DFT results

At the vdW-DF3-opt2 level, Sn₃Te₄ in R3̄m shows a theoretical density of 6.43 g cm⁻³, a formation energy with respect to competing phases of 26 meV atom⁻¹ and a DOS at the Fermi level of 0.54 per eV per atom.
According to G0W0 with spin-orbit coupling, Ruddlesden-Popper ZrBa₂O₄ has a computed band-gap energy of 5.21 eV.
According to GGA-PBEsol, Zr₂Y₂N₃ in R3̄m has a volume of 15.0 A^3/atom.
At the Meep, on r²SCAN level, Pd₂₀Mn₃P₆ in Fm3̄m shows a wire-grid PER at 193 nm of 17.2 dB and an optical transmission through the wire-grid polarizer (WGP) at 193 nm of 26 %.
At the at 0 K, r²SCAN level, Al₂SiTe in I4̄2d shows a largest clamped electro-optic coefficient of 2.74 pm/V, a largest clamped electro-optic figure of merit n³r/ε with ε along the field of 6.95 pm/V and a maximum clamped electro-optic figure of merit n³r of 82.9 pm/V.
At the r²SCAN level, Y₂O₄ in C2/m shows a lattice thermal conductivity along the most conductive direction at 300 K (BTE, r2SCAN) of 18.72 W/(m·K).
According to r²SCAN, Ba3In in Pnma has an E_f of -0.32 eV atom⁻¹.
According to r²SCAN+rVV10, In4S3 in Pnnm has a magnetic moment of 0.00 μB/atom.
At the r²SCAN level, β-Ni₅LaH₇ (remark: the magnetic order is undecided) shows a magnetic moment of 0.00 μB/atom.
At the GGA-PBEsol level, TiNb4Mo3 in R-3m shows a computed band-gap energy of 0.00 eV.
At the r²SCAN+D4 level, AlSiSe in R3̄m shows an E_f of -0.57 eV atom⁻¹.
According to r²SCAN, CsMg4P3 in P4/mmm has a magnetic moment of 0.00 μB/atom.
At the r²SCAN level, chalcopyrite CdSnP2 in I-42d shows a λ (r2SCAN, 0.05 holes/atom) of 0.193, a logarithmic average frequency of the Eliashberg function α²F(ω) from r2SCAN with 0.05 doped holes per atom of 13.2 meV, a r2SCAN superconducting transition temperature from anisotropic theory with 0.05 holes per atom of 0.0 K and a r2SCAN-calculated critical temperature for superconductivity at a hole doping level of 0.05 per atom of 0.0 K.
At the r²SCAN+rVV10 level, BiIn₂Se in I4₁/amd shows a theoretical density of 7.85 g cm⁻³, a formation energy with respect to competing phases of 44 meV atom⁻¹, a cohesive energy (E_coh) of 2.94 eV atom⁻¹ and a DOS at the Fermi level of 0.28 per eV per atom.
At the r²SCAN level, kappa-CoMo₄Zr₉ shows a bulk modulus K of 135 GPa.
According to phonons at Γ and the response to a field (r²SCAN), Ag2ZnSnTe4 in I-4 has an ε_s (AMSET input) of 13.5 and an effective polar-mode energy E_po of 19 meV.
According to r²SCAN+rVV10, K3In4Bi4 in C2/m has a bulk modulus K of 24 GPa.
According to r²SCAN+rVV10, SnGe₂O₆ in C2/c has an energy separation to the next conduction band at the CBM of 3.25 eV, a minimum energy spacing between the highest and second-highest valence bands near the band edge of 0.08 eV, an effective hole mass m_h* along the direction of smallest mass of 1.75 m_0, a highest hole effective mass in any crystal direction of 7.23 m_0, an energy separation between the VBM and the opposite-spin valence band edge of 0.00 eV and a splitting between the top two valence bands at the VBM of 0.14 eV.
According to r²SCAN+rVV10, La₄SbTe₇ in P4̄m2 has a bulk modulus K of 60 GPa.
According to r²SCAN, Ca2V2O7 in C2/m has a bulk modulus K of 79 GPa.
At the GGA-PBEsol level, Ge₂Se₃ in P3̄m1 shows an ω_log of 10.7 meV, a clean-limit London penetration depth of 58 nm, a superconducting coherence length in the clean limit of 148 nm, a relative spread of the superconducting gap Δ_k across the Fermi surface of 44 % and a λ_ep⟨(ħω)²⟩ of 125 meV².
According to r²SCAN, CrB-type ScSi in Cmcm has a λ_ep⟨(ħω)²⟩ in r²SCAN, including any correction for spin–orbit coupling of 242 meV² and a logarithmic average phonon frequency ω_log in r2SCAN, including any spin-orbit correction of 28.3 meV.
According to GGA-PBEsol, the (210) Nb₅Sb₄ surface in I4/m (remark: perhaps lowered by a distortion) has a specific surface energy of 1.12 J/m2.
At the r²SCAN level, Bi₄Cu₃La₃ in I4̄3d shows an electronic dielectric constant of 25.43, a frequency of the lowest Γ-point optical mode of 61 cm⁻¹, a maximum phonon frequency ω_max at Γ (with NAC) of 157 cm⁻¹ and a mean infrared-active phonon frequency of 101 cm⁻¹.